Computed values

1. clean Mo(110), F atom (bonded to 3 Mo of the surface; one of 4 alike) of reacted SF4 (split into S (on Mo) and 4 × F (on Mo)), coverage 0.89 per nm²: RPBE ΔSCF on r2SCAN+rVV10 geometries (remark: its lab check passed, but had no case like this; other products may be lower) BE(F 1s) relative to the Fermi edge with single-line experimental calibration 684.64 eV
2. amorphous In-Ga oxide (In:Ga = 3:1), O atom (bonded to 2 In and 1 Ga; to 3 In and 1 Ga without the defect; 3.50 Å from the defect) at interstitial H (charge +1; as a hydroxyl; nearest metals Ga at 2.5 Å, In at 2.5 Å, Ga at 2.7 Å, In at 2.7 Å and Ga at 3.0 Å): r2SCAN (remark: not checked against measurements; a learned potential made the glass; includes a lasting rearrangement of the glass; without the cell's charged background, about 0.2 eV higher per unit of positive charge; with the core hole its sign may differ) initial-state oxygen 1s core-electron binding energy minus its mean value in the film without defects -0.67 eV, initial-state ΔBE(O 1s) vs. the same atom without the defect -0.66 eV
3. Si2N2O, N PKA, sinoite structure, axes c < b < a, bonded to 3 Si, 200-atom cell at 0 K, kicked along [0.24 -0.08 -1], 35° from pointing at a bonded neighbour, on a line that passes 1.0 Å from the Si atom 1.4 Å ahead: r2SCAN molecular dynamics peak displacement of the struck atom (24.8 eV recoil) 4.46 Å
4. intermetallic Ni2Al3 in P-3m1, trigonal, sulfur trapped by the aluminum vacancy, the lowest of the inequivalent Al sites: RPBE on rescaled r2SCAN geometries (remark: not checked against measurements; the lowest interstitial has a host atom off its site, which may take a high barrier to reach; in the undisturbed crystal it would dissolve less, bind to vacancies more strongly and perhaps move faster; includes the vacancy's move to another kind of site) log10 of the vacancy concentration per host atom required to trap 50% of the S at 100 °C -32.9, log10 of the vacancy concentration per host atom required to trap 50% of the S at 400 °C -18.5, log10 of the vacancy concentration per host atom required to trap 50% of the S at 800 °C -11.8
5. aqueous equilibrium [Hg(C2H5NO2)(OH)]⁺ + C2H4NO2⁻ + H2O ⇌ [Hg(C2H4NO2)2(H2O)2], ligand, in any protonation state: glycinate: LC-ωPBE-D3(BJ)/SMD//B3LYP-D4 with no outer waters (remark: the same calculation in ωB97M-V/SMD missed its lab check; the method's mean absolute error on like measurements is 10.4 log units) log10 of the association constant at 25 °C 10.6
6. the aqueous cleavage of the Si-O bond of Si(OH)3-OH by acid hydrolysis with H3O⁺, 6 further explicit waters, etchant at 1 mol/L, associative path: ωB97M-V/C-PCM//B3LYP-D4 (remark: this method missed its lab check; the change with temperature is unreliable; probably too high, as the hydronium must stay beside the bond) common logarithm of the transition-state theory (TST) rate per bond per second in 1 molar etchant at 80 °C 1.9, common logarithm of the transition-state theory (TST) rate per bond per second in 1 molar etchant at 160 °C 2.0
7. O interstitial near the amorphous HfO2/amorphous Al2O3 interface, 0.3 Å into the amorphous Al2O3 from interface 2, bonded to 2 Al + 1 Hf at charge 0, bonded to 2 Al + 1 Hf at charge -2: HISS (remark: one site in one model; shallow levels aren't counted; includes a wider rearrangement of the stack; the defect moves or rebonds away from this site) equilibrium trap charge state with EF at Ev of a-HfO2 0.00 e, stable charge q with the Fermi energy at the amorphous HfO2 conduction-band edge -2 e
8. TiAl3 in I4/mmm, D022 structure, in tension along [100], other stresses relaxed: r2SCAN shortest Ti–Al bond length at peak stress among bonds present in the unstrained crystal 2.79 Å, largest separation of initially neighbouring titanium and aluminum atoms at the highest stress reached 3.05 Å, min. Al-Al distance at max. stress (neighbors defined at zero strain) 2.8 Å, longest Al–Al bond length at peak stress (bonds as defined in the unstrained crystal) 3.03 Å
9. amorphous Ga-Zn-O with Ga:Zn = 1:2, O atom (bonded to 1 Ga and 3 Zn; 3.93 Å from the defect) at an O vacancy holding two H (charge +2; as one H on metal and a hydroxyl; the missing O was bonded to 1 Ga and 3 Zn; nearest metals Zn at 1.7 Å, Zn at 2.0 Å, Zn at 2.9 Å, Ga at 3.0 Å and Zn at 3.1 Å): LAK on r2SCAN geometries (remark: such values missed their lab check; a learned potential made the glass; includes a lasting rearrangement of the glass) ¹⁷O QCC (C_Q) -2.69 MHz
10. unpassivated clean GaAs(110) surface, reaction AsH3(g) → AsH2* + H* (dissociative adsorption; AsH2 goes to the Ga atom and H to the As atom) at two top atoms that face each other across a trough (bare Ga and bare As), 1.35 nm² cell: transition-state theory on HSE06-D3(BJ)//r2SCAN+rVV10 (remark: r2SCAN+rVV10 missed its lab check on barriers) log10(rate/s⁻¹) per free site from the gas at 1 Torr, 550 °C 4.6, log10(rate/s⁻¹) per free site from the gas at 1 Torr, 700 °C 4.3, log10(k/s⁻¹) from the adsorbed state at 400 °C 9.4, log10(k/s⁻¹) from the adsorbed state at 550 °C 9.9, log10(k/s⁻¹) from the adsorbed state at 700 °C 10.3
11. Me-amd elimination, SiIN(C(CH3)(NCH3))(CH3)* → Me-amd* + SiI*, on Ni/Si-terminated NiSi(010) (b < a < c axis convention), Me-amd: N,N'-dimethylacetamidinate: rev-vdW-DF2 (remark: the barrier may be too low, as DFT didn't follow the whole path) transition-state N–Si bond length for the bond being broken 2.42 Å, magnitude of the TS imaginary frequency with the slab atoms held fixed 17 cm⁻¹, net adsorbate charge at the transition state from Bader analysis -1.67 e, ZPE correction to the forward barrier -0.02 eV
12. elementary step cyclo[CH(SiI)CHCHCHCH]* → (Cp)* + SiI* on Mo/Si-terminated (110) tetragonal MoSi2: rev-vdW-DF2 (remark: the saddle has no imaginary mode on a rigid slab; the barrier may be too low, as DFT didn't follow the whole path; a much lower path may exist) transition-state Si–C bond length for the bond being broken 2.81 Å, net adsorbate charge at the transition state from Bader analysis -0.55 e, ZPE correction to the forward barrier -0.01 eV
13. α-cristobalite SiO2(101) surface with 4.9 single silanol groups per nm², band of the scissor of CH2 bonded to C and O (2 modes per cell) at the reacting site after the step O-HfCl3* + glycol → O-HfCl2(OCH2CH2OH)* + HCl (earlier: HfCl4 binds at O-H and loses Cl as HCl), 1.6 nm² cell: r2SCAN+rVV10 (remark: such values missed their lab check in r2SCAN+rVV10; the product may have lower forms) harmonic band position averaged over modes with intensities as weights 1487 cm⁻¹
14. magnesium zinc selenide (MgZn3Se4) in P-43m, cubic, Ti_Mg, an ordered alloy: HSE06 (remark: less sure for a partly filled d or f shell; the host's gap may be too narrow; this method missed its lab check) (2+/+) charge transition level above the VBM 0.48 eV, (2+/+) charge transition level below the CBM 2.16 eV, (+/0) charge transition level above the VBM 1.56 eV, (+/0) charge transition level below the CBM 1.08 eV
15. amorphous In-Ga-O with In:Ga = 1:1, O atom (bonded to 2 In and 1 Ga; 2.58 Å from the defect) at an O vacancy with one H 3.4 Å away (charge -1; as H on metal; the missing O was bonded to 3 In and 1 Ga; the metals nearest to the vacant site are In at 1.5 Å, In at 2.0 Å, Ga at 2.2 Å, In at 3.3 Å and Ga at 3.6 Å): r2SCAN (remark: such values missed their lab check; a learned potential made the glass; metals trap two of the electrons, and in HSE06 such forms are almost never as stable as charge +1) ¹⁷O QCC (C_Q) 4.34 MHz, η (EFG) 0.81
16. free-standing HfO2 slab (parent phase: polar orthorhombic Pca21, orientation: (001), cation layers: 3), polar axis c, 1×2 cell, with 1 × (O²⁻ added on the positive face and O²⁻ taken off on the negative face) per 52 Å² cell: PBEsol on r2SCAN+rVV10 geometries (remark: not checked against measurements; the bare film is only metastable; it may have no barrier to the lower form; only metastable) (E − E_bare)/N for N charge pairs placed on the film's surfaces -2.163 eV